Simulation summary

Calculations on rhombohedral K2ClBr (space group R-3m) with HSE06@PBE yield a calculated band gap of 5.71 eV. With SevenNet-l3i5 (machine-learned potential), we obtain for rhombohedral LiDy4MnCd2 (space group R-3m) an elastic constant C44 of 12.34 GPa.